DFT results

- FeV4O12 (P1, triclinic): r²SCAN+U modulus of rigidity 26.6 GPa, Young's modulus of elasticity 67.0 GPa, Poisson's ratio ν 0.26, theoretical density 3.17 g/cm³, K 45.1 GPa, universal anisotropy index A^U 0.50
- Zr3Ni4Ge4 (Immm): r²SCAN modulus of rigidity 96.5 GPa, Young's modulus of elasticity 243 GPa, Poisson's ratio ν 0.26, theoretical density 8.06 g/cm³, K 166 GPa, universal anisotropy index A^U 0.09
- Nb2MoRu (P4/mmm, tetragonal): r²SCAN modulus of rigidity 100 GPa, Young's modulus of elasticity 264 GPa, Poisson's ratio ν 0.32, theoretical density 9.79 g/cm³, K 239 GPa, universal anisotropy index A^U 0.47
- Ti2Ga (Cmcm): r²SCAN modulus of rigidity 60.6 GPa, Young's modulus of elasticity 154 GPa, Poisson's ratio ν 0.27, theoretical density 5.62 g/cm³, K 114 GPa, universal anisotropy index A^U 0.53
- BaAlSbS4 (P21/m, monoclinic): r²SCAN+rVV10 modulus of rigidity 10.8 GPa, Young's modulus of elasticity 27.7 GPa, Poisson's ratio ν 0.29, theoretical density 3.67 g/cm³, K 17.5 GPa, universal anisotropy index A^U 9.2
- V5S8 (P-1): r²SCAN modulus of rigidity 47.8 GPa, Young's modulus of elasticity 115 GPa, Poisson's ratio ν 0.20, theoretical density 3.75 g/cm³, K 64.1 GPa, universal anisotropy index A^U 0.12 [experiment: V5S8 (C2/m): density 3.9 g/cm³ (single crystal, F2/m setting, measured density)]
- LaMg3Rh (P21/m, monoclinic): r²SCAN modulus of rigidity 19.7 GPa, Young's modulus of elasticity 52.1 GPa, Poisson's ratio ν 0.32, theoretical density 4.48 g/cm³, K 48.1 GPa, universal anisotropy index A^U 1.3
- Mg2(AsO4)F (Cc): r²SCAN modulus of rigidity 55.0 GPa, Young's modulus of elasticity 141 GPa, Poisson's ratio ν 0.29, theoretical density 3.68 g/cm³, K 109 GPa, universal anisotropy index A^U 0.25
- ScAgSb2 (P4/nmm, tetragonal): r²SCAN modulus of rigidity 26.4 GPa, Young's modulus of elasticity 70.6 GPa, Poisson's ratio ν 0.34, theoretical density 7.21 g/cm³, K 68.6 GPa, universal anisotropy index A^U 0.78
- C15H14O3 (Pc, monoclinic): r²SCAN+rVV10 modulus of rigidity 6.2 GPa, Young's modulus of elasticity 16.3 GPa, Poisson's ratio ν 0.32, theoretical density 1.44 g/cm³, K 13.0 GPa, universal anisotropy index A^U 6.3
- SrMoON2 (P1, triclinic): r²SCAN modulus of rigidity 67.3 GPa, Young's modulus of elasticity 171 GPa, Poisson's ratio ν 0.27, theoretical density 5.78 g/cm³, K 118 GPa, universal anisotropy index A^U 1.2
- LiTiTe2 (P-3m1, trigonal): r²SCAN modulus of rigidity 26.4 GPa, Young's modulus of elasticity 64.8 GPa, Poisson's ratio ν 0.23, theoretical density 5.38 g/cm³, K 39.5 GPa, universal anisotropy index A^U 0.07
- KVOF4 (P21/c): r²SCAN modulus of rigidity 11.1 GPa, Young's modulus of elasticity 28.3 GPa, Poisson's ratio ν 0.28, theoretical density 3.00 g/cm³, K 20.7 GPa, universal anisotropy index A^U 0.79
- Ba2GaTiS5 (Cmc21): r²SCAN+rVV10 modulus of rigidity 28.0 GPa, Young's modulus of elasticity 70.8 GPa, Poisson's ratio ν 0.26, theoretical density 4.20 g/cm³, K 49.4 GPa, universal anisotropy index A^U 0.61
- La2CoNiSi4 (Amm2): r²SCAN modulus of rigidity 66.2 GPa, Young's modulus of elasticity 166 GPa, Poisson's ratio ν 0.25, theoretical density 5.87 g/cm³, K 110 GPa, universal anisotropy index A^U 0.22
- Mg2MnSe3 (Imm2): r²SCAN+rVV10 modulus of rigidity 16.1 GPa, Young's modulus of elasticity 43.9 GPa, Poisson's ratio ν 0.36, theoretical density 3.68 g/cm³, K 52.2 GPa, universal anisotropy index A^U 1.2